First-principles data

Compound; Space group; System; Functional; Remark; Result
In2SnO5; Cc; -; r2SCAN+rVV10; -; volume 12.6 Å³ per atom
orthorhombic Cd2Au2S3; F222; -; HSE06; -; calculated least direct gap 1.04 eV
hexagonal MnIr4Ga(0001) slab; P-6m2; -; r2SCAN; -; surface energy 1.72 J/m²
GaAlAsP; R3m; -; r2SCAN; -; bulk modulus 81 GPa
monoclinic ZrTi2C; C2/m; -; r2SCAN; -; "density 5.32 g/cm³; energy above competing phases 31 meV/atom; cohesive energy 6.20 eV/atom; states at Fermi level 0.60 per eV per atom"
tetragonal Sc2Ta3Ir5; P4/mmm; -; r2SCAN; -; "density 16.40 g/cm³; energy above competing phases 78 meV/atom; cohesive energy 7.52 eV/atom; states at Fermi level 0.62 per eV per atom"
InTi3N3; P4/nmm; -; r2SCAN; -; "density 5.84 g/cm³; energy above competing phases 92 meV/atom; cohesive energy 5.98 eV/atom; states at Fermi level 0.38 per eV per atom"
La3Y2Si5; C2/m; -; r2SCAN; the magnetic order is undecided; "largest atomic moment 0.13 μB; magnetisation 0.00 T; size of the spin polarisation at Fermi level 0.00 %; lead of parallel spins over the best other order -3 meV per magnetic atom"
monoclinic V2Pd3Au; Cm; -; r2SCAN; -; energy of formation -0.29 eV per atom
rhombohedral Th2TiWN6; R3; spin polarization neglected; r2SCAN; -; volume 12.7 Å³ per atom
Zr2Ta2Mn3; P3m1; -; r2SCAN; -; volume 17.3 Å³ per atom
tetragonal Sr2VO4; I4/mmm; start: r²SCAN; DFT (r2SCAN); -; band gap of the r2SCAN run from which G0W0 starts 0.43 eV
trigonal Ni2HfZrS6; P3m1; -; r2SCAN+rVV10; -; volume 19.1 Å³ per atom
rhombohedral NiVCl6; R3; -; r2SCAN+U; the magnetic order is undecided; "largest atomic moment 1.66 μB; magnetisation 0.06 T; lead of parallel spins over the best other order -8 meV per magnetic atom"
rhombohedral Y2Te2S; R-3m; -; r2SCAN+rVV10; -; energy of formation -1.79 eV per atom
triclinic Tl2Hg3PoTe3; P-1; -; a fit to the RPA's screening (on r2SCAN's bands); -; inverse range of the screening 1.15 Å⁻¹